Simulation summary

We ran r2SCAN ΔSCF on r2SCAN+rVV10 geometries on an N atom (in C6H15HfN2; bonded to 2 C and Hf, and to Hf of the surface; N-C 1.46 to 1.49 Å, N-Hf 2.15 Å, N-surface Hf 2.27 Å) of the adsorbed product of the step O-Hf(NEtMe)3* → O-Hf(NEtMe)(NMeCHMe)* + HNEtMe (earlier: Hf(NEtMe)4 binds at O-H and loses NEtMe as HNEtMe) on hydroxylated m-HfO2(-111) with terminal and bridging OH coverages of 2.3 and 2.3 nm⁻² (adsorbate coverage of 0.76 per nm²) (remark: not checked against measurements; the product may have lower forms) and found that its XPS chemical shift of N 1s referenced to N bonded to 2 C and one Hf in TEMAHf vapor is -0.04 eV, its initial-state N 1s binding energy shift with respect to N bound to 2 C and Hf in gaseous TEMAH is 1.06 eV and its contribution of final-state effects to the N 1s XPS shift relative to nitrogen bonded to 2 C and Hf in gaseous tetrakis(ethylmethylamido)hafnium is -1.10 eV.
When the gas-phase reaction TaPhF4 → TaF4 + Ph is calculated with ωB97M-V//PBE0-D3(BJ) (remark: not checked against measurements), the bond strength as the dissociation enthalpy at T = 298 K is 333.6 kJ mol⁻¹, the Gibbs energy change on reaction at 298 K and 1 bar is 278 kJ mol⁻¹, the Gibbs energy change on reaction at 500 K and 1 bar is 238 kJ mol⁻¹ and the Gibbs energy change on reaction at 700 K and 1 bar is 199 kJ mol⁻¹.